- aqueous oxidation of the Si-H bond of Si(CH3)3-H (a cluster model of hydrogen-rich SiC or SiCO) by HO2⁻, microsolvated by 3 additional H2O, c(etchant) = 1 mol/L, oxidation in multiple steps: ωB97M-V/SMD//B3LYP-D4 (remark: this method missed its lab check; the change with temperature is unreliable) Gibbs energy barrier at 80 °C (largest rise from the reactants or any minimum reached first) 120.3 kJ/mol, log10 of the Eyring rate per bond in s⁻¹ (80 °C, 1 mol/L of etchant) -4.9
- Pt_3 on single-layer MoTe2, most stable configuration found, no reaction with the surface: r2SCAN+rVV10 (remark: this method missed its lab check) binding energy per atom against isolated adatoms (positive if bound) 0.25 eV, energy to detach one atom as an isolated adatom 0.80 eV, energy per atom relative to the bulk metal 2.24 eV, binding energy per atom against free atoms (positive if bound) 3.87 eV
- non-crystalline In–Ga–Zn oxide with [In]:[Ga]:[Zn] = 2:1:3, Zn atom (bonded to 4 O; to 5 O without the defect; 3.08 Å from the defect) at an O vacancy holding one H (charge -1; as H on metal; the missing O was bonded to 2 In and 2 Zn; nearest metals In at 2.2 Å, In at 2.3 Å, Zn at 2.4 Å, Ga at 2.9 Å and Zn at 3.0 Å): r²SCAN (remark: not checked against measurements; a learned potential made the glass; it may ionize in a larger cell; metals trap two of the electrons, and in HSE06 such forms are almost never as stable as charge +1; without the cell's charged background, about 0.2 eV higher per unit of positive charge; with the core hole its sign may differ) initial-state Zn 1s binding-energy shift (relative to its element's mean in the defect-free film) 0.42 eV, initial-state Zn 1s binding-energy shift (relative to the same atom without the defect) 0.41 eV
- amorphous In-Ga-O with In:Ga = 3:1, In atom (bonded to 6 O; 3.63 Å from the defect) at an O vacancy (charge 0; the missing O was bonded to 2 In and 2 Ga; nearest metals Ga at 1.5 Å, Ga at 1.7 Å, In at 2.5 Å, In at 2.7 Å and In at 3.6 Å): LAK on r2SCAN geometries (remark: such values missed their lab check, which had only other elements; a learned potential made the glass; the sign means little, as η is near 1) quadrupole coupling C_Q of ¹¹⁵In 121 MHz
- HfO2(-111) (monoclinic, hydroxylated, terminal OH 2.3/nm², bridging OH 2.3/nm²), band of the skeletal bend at Mo bonded to three Cl and three O (mixed with the skeletal bend at Hf bonded to Cl and six O; one mode per cell) at the reacting site after the step O-H* + MoOCl4 → O-MoOCl3* + HCl, A_cell = 1.3 nm²: rev-vdW-DF2 (remark: such values missed their lab check in r2SCAN+rVV10; other bonds also changed, which the equation doesn't show; the product may have lower forms) harmonic wavenumber 359 cm-1
- GaN(0001), with three F for every four top Ga atoms, after replacing 1.0 N per nm² by 3 F each, removal of one surface atom as GaF3(g), 1.05 nm² cell: RPBE//r2SCAN+rVV10 (remark: not checked against measurements; a rebuilt layer, which a real surface needn't reach; an upper bound; the polar slab has an unscreened field) removal energy (at the easiest site found, with any ligands taken from the surface) 3.01 eV
- SiH3SiH2–H bond-breaking step Si2H6* → SiH3SiH2* + H* on Si-terminated CoSi2(111) with 1.8 PF3 nm⁻² preadsorbed, lateral cell area: 1.12 nm²: rev-vdW-DF2 (remark: this method missed its lab check on clean surfaces' barriers; an adsorbed state may be short-lived; the barrier may be far too high, as the top wasn't joined to the reactant; no saddle, as the path falls straight to the products) energy of the proposed path's top above the separately adsorbed products 1.19 eV
- CaF2 (space group Fm-3m), Y on Ca's site, net spin 1 μB at charge 0 and 0 μB at charge -1, in a metastable form at charge -1: DD-r2SCAN (remark: one charge is never the lowest (negative U); such barriers missed their lab check, and real ones can be far lower) classical capture barrier from the configuration-coordinate curves (electron capture at charge 0) 0.14 eV
- bare zinc-blende ZnS(110), surface Zn atom (bonded to 3 S, and to O of the adsorbate; 0.3 Å below the adsorbate-free surface's top heavy atom; one of 2 alike) beside intact adsorbed MoO2Cl2, adsorbed at a surface density of 0.82 × 10¹⁴ per cm²: PBEsol ΔSCF on r2SCAN+rVV10 geometries (remark: its lab check passed, but had no case like this; its calibration, in a metal, may not carry over) core-level Zn 2p3/2 binding energy (from the vacuum level of the adsorbate-free surface, calibrated to one measured line) 1027.08 eV
- rutile stannic oxide (space group P4_2/mnm), In incorporated on the Sn sublattice neighboring H in an interstitial position, charge +1, spin 1/2, about C1 symmetry, nucleus: In with 6 O at 2.06 to 2.31 Å, part of the defect, 2.3 Å from the atom with the most spin: PBEsol on HSE06 geometries quadrupole coupling eQVzz/h of ¹¹⁵In 193 MHz, net spin on the atom (in its Voronoi cell) -0.004 electrons
- the first intermediate in the aqueous cleavage of the Si-Ge bond of Si(GeH3)(OH)2-GeH3 (a cluster model of SiGe) by HF, 2 further explicit waters, etchant at 1 mol/L, associative path; at this point: adduct: B3LYP-D4/C-PCM Si-Ge distance (bond to the leaving group) 2.407 Å, Si-F distance (new bond) 1.787 Å, angle between the new bond and the bond to the leaving group 88 degrees
- RuO4 adsorbed on Ru(10-15) precovered with 14.8 H per nm², 1.35 nm² cell: rev-vdW-DF2 (remark: the layer rearranges into a higher form than its reference, and a lower one may exist; the layer has a lower arrangement that the search missed) net Bader charge on the adsorbate -2.33 e, work function change on adsorption 0.10 eV, highest harmonic wavenumber of the adsorbate 522 cm-1